{"compound": "monoclinic HfO2", "space_group": "P21/c", "system": "S on O's site, charge -1, spin 1/2, on the O site with 3 Hf at a mean 2.08 Å, about C1 symmetry, nucleus: S with 3 Hf at 2.37 to 2.52 Å and 2 O at 2.66 to 2.70 Å, part of the defect, 2.39 Å from the atom with the most spin", "method": "PBEsol on HSE06 geometries", "³³S NQCC [MHz]": -7.17, "net unpaired spin inside the atomic Voronoi polyhedron [electrons]": 0.014}
{"compound": "diamond cubic silicon", "space_group": "Fd-3m", "system": "S-vacancy complex (V_Si–S_Si), charge -1, spin 1/2, about Cs symmetry, nucleus: S with 3 Si at 2.31 Å, part of the defect, 3.76 Å from the atom with the most spin", "method": "DD-PBE0 on HSE06 geometries", "remark": "sensitive to the k-mesh", "³³S NQCC [MHz]": 23.3, "net unpaired spin inside the atomic Voronoi polyhedron [electrons]": 0.007}